DFT results

[transition-state theory on rev-vdW-DF2//r²SCAN+rVV10] bare Ir(111), reaction [C5H14NSi]* + HfCl4 → Cl* + [C5H14NSi]HfCl3* at a full inhibitor layer of (dimethylamino)trimethylsilane (bound by SiMe3(NMe2) → SiC5H14N* + ½ H2; 1.9 per nm²), 1.59 nm² cell, gas at 10 Pa (remark: not checked against measurements; a higher saddle may lie on the way; an unconfirmed saddle; with estimated vibrations): Arrhenius activation energy for reaction from the adsorbed state (250 °C) = 0.45 eV
[transition-state theory on optB88-vdW//r²SCAN+rVV10] amorphous HfO₂ with 6.7 OH/nm², reaction C6H4N3* + H2O → benzotriazole + OH* at a full inhibitor layer of benzotriazole (bound by benzotriazole + OH* → C6H4N3* + H2O; 4.2 per nm²), 1.19 nm² cell, gas at 10 Pa (remark: r2SCAN+rVV10 missed its lab check on layers' densities and losses; one patch of a glass that a learned potential made): Arrhenius activation energy for reaction from the adsorbed state (250 °C) = 0.17 eV, log10(k/s⁻¹) from the adsorbed state at 250 °C = 10.7, log10 of the backward rate constant (s⁻¹) at 250 °C = 13.0, Ea,des of the gaseous product at 250 °C (Arrhenius) = 1.05 eV, log10[k_des(product) (s⁻¹)] at 250 °C = 8.6, log10 of the reaction probability at 250 °C = -1.7
[transition-state theory on r²SCAN+rVV10] distorted bare cubic TaN(100) surface, reaction MoO2Br2 → MoO2Br* + Br*, 1.54 nm² cell, gas at 10 Pa (remark: this method missed its lab check on sticking probabilities; a structure isn't fully relaxed; other bonds change too; the ideal slab's distortion is peculiar to this cell): Arrhenius activation energy for reaction from the adsorbed state (250 °C) = 0.57 eV, log10 of the prefactor of the reaction from the adsorbed state in s⁻¹ at 250 °C = 12.8, log10(k/s⁻¹) from the adsorbed state at 250 °C = 7.3, log10 of the backward rate constant (s⁻¹) at 250 °C = 10.5, log10 of the site-normalised forward rate (s⁻¹) at 250 °C, reverse step neglected = 4.1
[transition-state theory on optB88-vdW//r²SCAN+rVV10] clean Mo(110), reaction [C2H5S]* + Mo(CO)6 → [C2H5S]Mo(CO)5* + CO at a full inhibitor layer of diethyl sulfide (bound by Et2S → C2H5S* + C2H5*; 2.6 per nm²), 1.54 nm² cell, gas at 10 Pa (remark: not checked against measurements; from a constrained structure, not a true saddle; with estimated vibrations): Arrhenius activation energy for reaction from the adsorbed state (250 °C) = 1.04 eV, log10(k/s⁻¹) from the adsorbed state at 250 °C = -1.0, log10 of the backward rate constant (s⁻¹) at 250 °C = 9.2, log10 of the reaction probability at 250 °C = -12.2
[transition-state theory on optB88-vdW//r²SCAN+rVV10] amorphous SiO₂ with 4.1 OH/nm², reaction O-H* + TiI4 → O-TiI3* + HI at a full inhibitor layer of (dimethylamino)trimethylsilane (bound by SiMe3(NMe2) + H* → SiC3H9* + C2H7N; 2.8 per nm²), 1.45 nm² cell, gas at 10 Pa (remark: not checked against measurements; one patch of a glass that a learned potential made; the slab has a lower form; with estimated vibrations): Arrhenius activation energy for reaction from the adsorbed state (400 °C) = 2.35 eV, log10(k/s⁻¹) from the adsorbed state at 400 °C = -6.0, log10 of the backward rate constant (s⁻¹) at 400 °C = 6.8, log10 of the reaction probability at 400 °C = -19.6
[transition-state theory on rev-vdW-DF2//r²SCAN+rVV10] Si(100)-(2×1) with H-Si-Si-H surface dimers (one H per dimer atom), reaction Si-H* + MoO2Cl2 → Si-MoO2Cl* + HCl (with one of its O inserted into a bond of the surface), 1.18 nm² cell, gas at 10 Pa (remark: this method missed its lab check on sticking probabilities; a lower, reacted state exists; a spin crossing wasn't calculated; a structure isn't fully relaxed; other bonds change too; the saddle may be that of another motion; with estimated vibrations): Arrhenius activation energy for reaction from the adsorbed state (250 °C) = 1.09 eV, log10(k/s⁻¹) from the adsorbed state at 250 °C = 2.5, log10 of the backward rate constant (s⁻¹) at 250 °C = 9.7, log10 of the reaction probability at 250 °C = -11.4
[transition-state theory on r²SCAN+rVV10] bare NiSi(010), in the setting Pnma, whose b is the shortest axis, reaction MoO2Cl2 → MoOCl2* + O* at a full inhibitor layer of aniline (bound by aniline → C6H6N* + H*; 2.7 per nm²), 1.13 nm² cell, gas at 10 Pa (remark: not checked against measurements; the slab has a lower form; with estimated vibrations): Arrhenius activation energy for reaction from the adsorbed state (400 °C) = 1.32 eV, log10 of the prefactor of the reaction from the adsorbed state in s⁻¹ at 400 °C = 13.2, log10(k/s⁻¹) from the adsorbed state at 400 °C = 3.4, log10 of the backward rate constant (s⁻¹) at 400 °C = 10.9, log10 of the site-normalised forward rate (s⁻¹) at 400 °C, reverse step neglected = 3.3
[transition-state theory on rev-vdW-DF2//r²SCAN+rVV10] clean Ru(0001), reaction TiBr4 → TiBr3* + Br* at a full inhibitor layer of (dimethylamino)trimethylsilane (bound by SiMe3(NMe2) → SiC5H14N* + ½ H2; 1.9 per nm²), 1.57 nm² cell, gas at 10 Pa (remark: not checked against measurements; from a constrained structure, not a true saddle; the adsorbed precursor is ionized, so this holds only at about one per cell; the inhibitors move aside, over an unknown barrier; the top may be a constrained point on the way into the layer; with estimated vibrations): Arrhenius activation energy for reaction from the adsorbed state (400 °C) = 0.37 eV, log10(k/s⁻¹) from the adsorbed state at 400 °C = 10.0, log10 of the site-normalised forward rate (s⁻¹) at 400 °C, reverse step neglected = 1.0